1. monoclinic zirconium(IV) oxide, In-for-Zr substitution (InZr), charge +1, spin 1, about C1 symmetry, nucleus: Zr with 7 O at 2.08 to 2.21 Å, 3.75 Å from the atom with the most spin: PBEsol on HSE06 geometries (remark: a lower, rearranged state exists) ⁹¹Zr quadrupole coupling constant C_Q -33.3 MHz, ∫(ρ↑ − ρ↓) dV over the atom's Voronoi cell -0.015 electrons